First-principles data

Task: estimate the r2SCAN result for tetragonal K8LiTe (P4/nmm).
Answer: volume 62.4 Å³ per atom

Q: What does linear response in r²SCAN give for tetragonal TiNb2C3 (I41/amd)?
A: The electron-phonon coupling λ is 0.64.

Q: What does r2SCAN give for Sn3As4 (P-43m)?
A: The shear modulus is 25 GPa and the Young's modulus is 63 GPa.

Q: What does r²SCAN+rVV10 give for tetragonal ordered In0.25Al0.75As (I-42m)?
A: The energy of formation is -0.54 eV per atom.